Computed values

According to r²SCAN+rVV10, a neutral S atom on Si's site in clean strained Si(001)-(2×1), ε∥ = +3.0% (in-plane supercell area 2.51 nm²) (remark: this method missed its lab check; a bare dimer is flat rather than buckled in some state; includes a rearrangement of the surface; on this stretched face a flat dimer may be lower; the dopant has lost some of that site's bonds; the reference's carrier lies at the surface, so it depends on that one's depth) has a segregation energy from the ninth atomic layer to the second atomic layer (negative if favourable) of -1.50 eV, a segregation energy from the ninth atomic layer to the third atomic layer (between the dimer rows) (negative if favourable) of -0.24 eV and a segregation energy from the ninth atomic layer to the fourth atomic layer (under a dimer row) (negative if favourable) of -2.16 eV.